Simulation summary

formula  space group  functional  result
In3SnTe4  I4/mmm  r2SCAN+rVV10  unscreened Drude plasma energy 4.78 eV; minimum principal-axis bare plasma energy ħω_p,min 4.57 eV; position of the lowest plasmon resonance 14.18 eV; opaque-surface solar absorptance α_sol 42 %; daylight transmittance of a 10 nm film 17 %; bandwidth of hyperbolic dispersion 0.00 eV
LaY2Ag2Al7  R-3m, No. 166  DFT (r2SCAN)  unscreened Drude plasma energy 3.69 eV; minimum principal-axis bare plasma energy ħω_p,min 3.33 eV; position of the lowest plasmon resonance 13.55 eV; localized surface plasmon resonance quality factor −ε_1/ε_2 at 633 nm 0.00; opaque-surface solar absorptance α_sol 42 %; daylight transmittance of a 10 nm film 17 %